When Hf2PtGe (space group P2_1/m) is calculated with r²SCAN, the average distance from the Pt site to its 9 nearest neighbors is 2.786 Å.